Computed values

formula; space group; functional; average distance between Mo and its 4 nearest neighbours [Å]
La2Fe3MoC4; C222, No. 21; r2SCAN; 2.081